First-principles data

When C8H8BrNSe2 (P21) is calculated with HSE06+D3(BJ), the average electron effective mass is 2.31 m₀.

When RbKNaAs (P63mc, no. 186) is calculated with HSE06, the average electron effective mass is 0.13 m₀.

When YVNO (P4/mmm) is calculated with PBEsol (remark: doubtful: the gap is so narrow that the bands may be inverted), the average electron effective mass is 1.03 m₀.

When ZrGeO4 (Pmmm, no. 47) is calculated with r2SCAN, the average electron effective mass is 0.31 m₀.

When MgAlInPbO6 (R3, no. 146) is calculated with HSE06, the average electron effective mass is 0.28 m₀.

When Ag3LaGa2O6 (C2/m, no. 12) (uniaxial strain ε = +2% along [100]) is calculated with MGGAC, the average electron effective mass is 0.42 m₀.

We ran rVV10 on C4H5BrClN3 (P-1) (+4.5% biaxial strain in the (001) plane, other dimensions held) (remark: doubtful) and found that its average electron effective mass is 3.93 m₀.

When Hg3Zn2S5 (I-4m2, no. 119) (uniaxial strain ε = +1% along [001]) is calculated with r2SCAN, the average electron effective mass is 0.08 m₀.

When wolframite-type InTaO4 is calculated with PBEsol, the average electron effective mass is 1.02 m₀.

When SrAg2GeS2Se2 (P21212, no. 18) is calculated with r2SCAN, the average electron effective mass is 0.24 m₀.

We ran r2SCAN+D4 on GaAl4As2Sb3 (I-4m2, no. 119) (remark: doubtful) and found that its average electron effective mass is 0.27 m₀.

We ran PBEsol+D3 on Ba2SOCl2 (C2, no. 5) and found that its average electron effective mass is 1.00 m₀.

When CaGa4O7 (C2/c, no. 15) (uniaxial strain ε = +1.5% along [010]) is calculated with PBEsol, the average electron effective mass is 0.35 m₀.

We ran HSE06+D3(BJ) on C14H14N4O4 (P-1, no. 2) (+3% biaxial strain in (001), no Poisson relaxation) (remark: doubtful) and found that its average electron effective mass is 3.07 m₀.

We ran r2SCAN on CdZnSnO4 (Pmma, no. 51) (uniaxial ε_[001] = -3%, ε⊥ = 0) and found that its average electron effective mass is 0.21 m₀.

When SeO2Cl2 (Fdd2, no. 43) (pressurized to 2 GPa) is calculated with GLLB-SC, the average electron effective mass is 0.75 m₀.

When HAlSO5 (C2/c) is calculated with HSE06, the average electron effective mass is 0.48 m₀.

When Cs2CaClI3 (Immm, no. 71) is calculated with mBJ, the average electron effective mass is 1.03 m₀.

Experiment gives unstrained SiC (phase not stated) an electron mass of 0.6 m_e. When 36H-SiC (P3m1, no. 156) (uniaxial strain ε = +1.5% along [0001]) is calculated with HSE06, the average electron effective mass is 0.51 m₀.

When CsVCl6 (F-43m, no. 216) is calculated with HSE06, the average electron effective mass is 3.20 m₀.

When In2SeS (P-6m2, no. 187) (-1% (0001) biaxial strain) is calculated with r2SCAN+D4, the average electron effective mass is 0.17 m₀.

When stibnite Sb2S3 is calculated with rev-vdW-DF2, the average electron effective mass is 0.44 m₀.

We ran PBEsol on Mg2AsP7 (P1, no. 1) (uniaxial strain ε = -1% along [001]) (remark: doubtful: the gap is so narrow that the bands may be inverted) and found that its average electron effective mass is 0.36 m₀.

When LiZrCoSi (F-43m, no. 216) is calculated with LDA (VWN) (remark: doubtful), the average electron effective mass is 2.37 m₀.